According to HSE06 + SOC, ordered Hg0.2Cd0.8S (R3m, No. 160) has a undoped Seebeck coefficient (900 K) of -627 μV/K. According to r2SCAN + SOC, Ba2Sn (Pnma, No. 62) (remark: The undoped crystal's own electrons and holes change the coefficient by 10 μV/K or more up to 10¹⁹ per cm³ at 600 K and up to 10²⁰ at 900 K, and the second set's often at heavier doping and lower temperature too. Those values, of which some even have their sign reversed, hang on the gap, and on giving electrons and holes the same relaxation time. r2SCAN usually makes a gap too narrow. HSE06 gives these bands a gap of 0.38 eV) has a undoped Seebeck coefficient (b, 600 K) of 5 μV/K. According to HSE06 + SOC, Ag3VSe3S (R3m, No. 160) (remark: The electrons are so heavy that they may hop rather than move in bands, which the calculation assumes) has a undoped Seebeck coefficient (900 K) of 769 μV/K. According to HSE06 + SOC, Bi2Sn3Te2S4 (R-3m) has a undoped Seebeck coefficient (c, 300 K) of 131 μV/K, a undoped Seebeck coefficient (c, 600 K) of 159 μV/K and a undoped Seebeck coefficient (c, 900 K) of 143 μV/K. At the HSE06 + SOC level, CaSn4Se5 (Immm, No. 71) shows a undoped Seebeck coefficient (c, 600 K) of 11 μV/K. According to r2SCAN + SOC, ordered In0.5Ga2.5As2 (R3m, No. 160) (remark: The undoped crystal's own electrons and holes change the coefficient by 10 μV/K or more up to 10²⁰ per cm³ at 300 K, up to 10²⁰ at 600 K and up to 10²⁰ at 900 K, and the second set's often at heavier doping and lower temperature too. Those values, of which some even have their sign reversed, hang on the overlap, and on giving electrons and holes the same relaxation time. r2SCAN can close a real gap. HSE06 gives these bands no gap) has a undoped Seebeck coefficient (600 K) of -6 μV/K. At the HSE06 + SOC level, Ag3AsSe4 (I-42m, No. 121) shows a undoped Seebeck coefficient (300 K) of -726 μV/K, a undoped Seebeck coefficient (600 K) of -342 μV/K and a undoped Seebeck coefficient (900 K) of -215 μV/K. At the r2SCAN + SOC level, rhodium orthophosphate (Imma, No. 74) (remark: The undoped crystal's own electrons and holes change the coefficient by 10 μV/K or more up to 10¹⁸ per cm³ at 900 K, and the second set's often at heavier doping and lower temperature too. Those values hang on the gap, and on giving electrons and holes the same relaxation time. r2SCAN usually makes a gap too narrow. HSE06 gives these bands a gap of 3.14 eV) shows a undoped Seebeck coefficient (a, 900 K) of 153 μV/K. At the HSE06 + SOC level, CaIn2P2 (P63/mmc, No. 194) shows a undoped Seebeck coefficient (600 K) of 111 μV/K and a undoped Seebeck coefficient (900 K) of 70 μV/K. At the HSE06 + SOC level, 2H-molybdenum(IV) selenide shows a undoped Seebeck coefficient (600 K) of -254 μV/K. At the HSE06 + SOC level, Ta2Co2AlSb (I-42d, No. 122) shows a undoped Seebeck coefficient (a, 600 K) of 46 μV/K. According to r2SCAN + SOC, Ba3As2P (P-62m, No. 189) (remark: The undoped crystal's own electrons and holes change the coefficient by 10 μV/K or more up to 10¹⁸ per cm³ at 600 K and up to 10²⁰ at 900 K, and the second set's often at heavier doping and lower temperature too. Those values, of which some even have their sign reversed, hang on the gap, and on giving electrons and holes the same relaxation time. r2SCAN usually makes a gap too narrow. HSE06 gives these bands a gap of 0.91 eV) has a undoped Seebeck coefficient (a, 300 K) of -346 μV/K.